Simulation summary

With DFT-r2SCAN, we obtain for CuMo2O7 in #13 a net magnetization of 0.00 Bohr magnetons per atom.